{"formula": "Mn3ClF5", "sg": "Cmmm", "xc": "r2SCAN+U", "ΔE_f [eV atom⁻¹]": -2.70}
{"formula": "Ni₃MnFe₂O₈", "sg": "Imma", "case": "(0 0 1) facet", "xc": "r²SCAN", "surface energy per unit area [J m-2]": 1.57}